Simulation summary

formula & space group & system & method & remark & electron affinity [eV] \\
\hline
Mg₂Sc₂MnS₆ & - & (110)-oriented slab, ca. 10 Å thick, in the ordered crystal's own setting, outermost S sites occupied by O & PBEsol & - & 3.00 \\
MgSnPAs (010) surface & #9 & film 8.5 angstroms in thickness & r2SCAN & - & 4.28 \\
Ga₆Te₃SeS₂ & #8 & freestanding sheet, 1 layer thick & r2SCAN+D3(BJ) & doubtful & 3.45 \\
ScInCrF₆ (100) surface & #5 & film 11.6 angstroms in thickness & r2SCAN & - & 2.96 \\
Pd₂TeSe₆ (0001) surface & #162 & film 4.8 angstroms in thickness & HISS & - & 4.92 \\
SrHOBr (010) surface & #12 & film 10.6 angstroms in thickness & MS1 & - & 1.26 \\
ordered Sr₀.₅Ca₀.₅Te₂ (100) surface & #125 & film 6.8 angstroms in thickness & sX-LDA & - & 4.12 \\
CaI₂ & #166 & freestanding sheet, number of layers: 2 & HSEsol & - & 2.56 \\
Sr₂CoTcO₆ (100) surface & #87 & film 8.2 angstroms in thickness & r2SCAN & not the ground state & 4.37 \\
AsP & R-3m & sheet, 2 layers & rVV10 & - & 4.65 \\
CsCaMnCl6 & C2 & (100) surface, 13.8 Å film & N12 & - & 5.77 \\
CdSnSb₂ (110) surface & #122 & film 13.8 angstroms in thickness & HISS+SOC & - & 4.30 \\
Bi4S3Se3 & Pmc21 & (110) surface, 7.8 Å film & HSEsol & - & 4.14 \\
VSe₂ & #64 & freestanding sheet, number of layers: 2 & HSE06+D3(BJ) & doubtful & 5.35 \\
ThOHCl & #166 & freestanding sheet, number of layers: 3 & r2SCAN+D3(BJ) & - & 3.82 \\
Hf4S4Te3Se & - & sheet & HSE06 & - & 4.68 \\
NiSe₂ & - & freestanding sheet & HSEsol & - & 4.58 \\
CdSnZn2Te4 & I-4 & (100) surface, 16.3 Å film & HSE06 & - & 4.07 \\
Pb2CdS3 & Immm & (100) surface, 8.0 Å film & PBEsol & - & 3.38 \\
ordered Mg₀.₄Zn₀.₆S (100) surface & #119 & film 5.8 angstroms in thickness & r2SCAN & - & 3.27 \\
Rb₂AgNbS₄ & - & (010)-oriented slab, thickness ~14 Å, Se replacing the outermost S atoms & PBEsol & - & 3.32 \\
Ca₂HgBr₆ & #12 & freestanding sheet, number of layers: 2 & LDA & - & 5.34 \\
KCdAs & P4/nmm & (100) surface, 6.8 Å film & PBEsol & - & 3.20 \\
GaS & #12 & freestanding sheet, number of layers: 3 & HSE06+D3(BJ) & - & 3.35 \\